First-principles data

Task: estimate the DFT-HSE06 result for Au2Sn3Pb (Pn-3m).
Answer: lowest optical phonon at the zone centre (negative if imaginary) 28.54 cm⁻¹

Q: What does DFT-PBEsol give for NiRb2F5 (P4/mmm, tetragonal) (spins alternating (100) planes)?
A: The volume is 17.7 Å³ per atom.

Q: What does r2SCAN+D3(BJ) give for SnTeSe4 (C2/m, monoclinic)?
A: The formation energy is -0.21 eV per atom.

Q: What does AM05 give for YB6 (Pm-3m) (+3% uniaxial strain along [111], other dimensions held)?
A: The density of states within about 0.2 eV of the Fermi level is 0.124 states/eV per atom.

Q: What does PET-OMAD-S (machine-learned potential) give for NaScSe2 (P63/mmc) (on the lattice of NaScS2)?
A: The bulk modulus is 77 GPa.

Task: estimate the DFT-PBEsol result for CuAu-ordered copper gallium sulfide (P-4m2, tetragonal).
Answer: formation energy -0.61 eV per atom

Task: estimate the DFT-HSE06 result for TiCaH4 (R-3m, rhombohedral).
Answer: volume 9.3 Å³ per atom

Q: What does DFT-r2SCAN give for GaAlNb6C2 (Amm2, orthorhombic)?
A: The density of states within about 0.2 eV of the Fermi level is 0.420 states/eV per atom.